Computed values

gaseous SiO(OH)⁺, cation of: hydroxooxosilicon
functional: ωB97M-V//ωB97X-D3(BJ)
ground-state 2S + 1 value: 1

gaseous Ir(iPr-amd)(cod), cod: 1,5-cyclooctadiene, iPr-amd: N,N'-diisopropylacetamidinato
functional: ωB97M-V//PBE0-D3(BJ)
spin multiplicity of the lowest-energy spin state: 1

gaseous PdCl
functional: ωB97M-V//PBE0-D3(BJ)
spin multiplicity of the lowest-energy spin state: 2

gaseous MoO2(NEt2)⁻, anion of: (diethylamido)dioxomolybdenum
functional: ωB97M-V//ωB97X-D3(BJ)
ground-state 2S + 1 value: 1